DFT results

compound  symmetry  case  theory  remark  highest zone-center phonon [cm-1]
YAl2N3  Immm  on the lattice of YSc2N3  GGA-PBEsol  without LO-TO splitting  509